formula  space group  system  method  remark  result
GeSeTe  C2/m  -  r2SCAN+D3(BJ)  -  theoretical band gap 0.00 eV
Al3GaN3P  Pm  -  mBJ  -  hole mass (harmonic mean over directions) 0.462 m_e
In₃Se₂(10-11) surface  R-3m  slab thickness = 3.5 Å  r2SCAN+D4  -  surface energy 0.56 J/m²
Sc₂Ru₃In  Cmmm  neutral vacancy on the Sc sublattice, calculated in a cell of 24 atoms  HSE06  -  density of states within about 0.4 eV of the Fermi level 0.503 states/eV per atom
Mn2Rh3Ge  P-3m1  (11-20) surface, 6.4 Å film  r²SCAN  -  work function 4.53 eV
HfCrAlC  P-6m2  neutral Hf vacancy, 32-atom cell, from the pure elements  HSE06  doubtful: it includes the strain energy of another functional's geometry  formation energy 4.87 eV
AsSBr  P2₁/m  2D sheet, 3 layers thick  rVV10  -  cleavage energy 0.32 J/m²
WRu₂Si  -  slab cut parallel to the (110) plane, slab thickness of about 8 Å, indexed in the ordered cell, Ru atoms nearest the surface replaced with Fe  optPBE-vdW  -  work function 4.74 eV
Ag₇Cu₂(100) surface  P-1  slab thickness = 14.4 Å  HSE06  doubtful: a label or description may not fit the structure that was computed  work function 4.03 eV
ordered Ba₀.₅Sr₀.₅Al₂S₂Se₂  C222  -  mBJ  -  electron effective mass 0.64 electron masses
Nb4AlC3  P63/mmc  -  HSE12s+SOC  -  density of states within about 0.4 eV of the Fermi level 0.260 states/eV per atom
MnCl₄  C2/c  -  r2SCAN+rVV10  -  lattice constant a 11.27 Å; lattice constant b 6.900 Å; lattice constant c 5.836 Å
InAl₂P₂As  Imm2  -  HSE06  -  volume 22.9 Å³ per atom
TaV₃Te₈  P-6m2  neutral native vanadium interstitial, calculated in a cell of 36 atoms  rVV10  -  largest shift of a host atom 0.102 Å
LaAu3As2  P-1  -  PBEsol  -  bulk modulus 80 GPa
KLi2SbSe4  I-42m  -  mBEEF  -  hole mass (harmonic mean over directions) 3.270 m_e
ScAgZn4  P63mc  -  r2SCAN-L  doubtful: it includes the strain energy of another functional's geometry  energy of mixing from ScZn2 and AgZn2 in the P63/mmc structure -7.292 meV/atom
Co₂AuSn  Pmmm  Ga-for-Co substitution (site 1 of 2), +1% biaxial strain in the (100) plane ({110} in the parent tetragonal cell), 1/16 doping  PBEsol  -  density of states within about 0.4 eV of the Fermi level 1.007 states/eV per atom; spin polarisation near the Fermi level -29.33 %; net spin moment of the cell 5.983 μB; largest spin moment on one atom 0.762 μB
Ba₃Ta₂TiO₉  P-3m1  -  HISS  -  volume 13.2 Å³ per atom
CaNbSi₂O₇  C2  neutral native O interstitial, 33-atom host supercell, chemical potentials taken from the elemental phases  PBEsol  -  formation energy -3.61 eV
ZrMo₂B₄  Immm  -  HSE06  doubtful: it includes the strain energy of another functional's geometry  formation energy -0.71 eV per atom
WMoIrAg  -  slab cut parallel to the (001) plane, slab thickness of about 10 Å, indexed in the ordered cell, Mo atoms nearest the surface replaced with Ru  PBEsol  -  work function 4.91 eV
Ni₄CuAl₅(101) surface  P4/mmm  slab thickness = 8.5 Å  r²SCAN  -  density of states within about 0.2 eV of the Fermi level 0.462 states/eV per atom
Pb4SnSe2Te3  C2/m  (010) surface, 4.4 Å film  PBEsol  -  electron affinity 3.61 eV
MnAlSi  Pnma  neutral vacancy on the Si sublattice, calculated in a cell of 24 atoms  r²SCAN  -  mean outward shift of the defect site's first shell of neighbours -0.035 Å; largest shift of a host atom 0.245 Å
SrIrO3  P63mc  -  r²SCAN  -  density of states within about 0.4 eV of the Fermi level 0.424 states/eV per atom
La6As2P3Se  P-1  Si substituting for As, 1 in 6  PET-OMAD-S (machine-learned potential)  -  substitution energy 2.02 eV
Y₂RhGa₆  P-3  neutral N interstitial, calculated in a cell of 27 atoms  r2SCAN+rVV10  -  density of states within about 0.4 eV of the Fermi level 0.393 states/eV per atom
Y₂IrGa₃  P6₃/mmc  -  r²SCAN  -  lattice constant a 5.477 Å; lattice constant c 8.583 Å
ScZrRu₂(110) surface  Fm-3m  slab thickness = 6.8 Å  r²SCAN  -  mean distance to the nearest neighbour 2.731 Å; distance between the film's outermost nuclei 4.722 Å; shortest distance between two atoms 2.707 Å
Ni₄Al  C2/m  Si-for-Al substitution, 1 out of 6  HSE06  -  substitution energy -0.08 eV
Sc₃TaNb₂C₆(010) surface  C2/m  slab thickness = 14.3 Å  r2SCAN+SOC  doubtful: it includes the strain energy of another functional's geometry  surface energy 3.12 J/m²